compound & space group & system & theory & energy of substitution [eV] \\
\hline
M'-YTaO4 & P2/c & Ir atom occupying a Ta lattice site, 1 out of 4 & PBEsol & 9.04 \\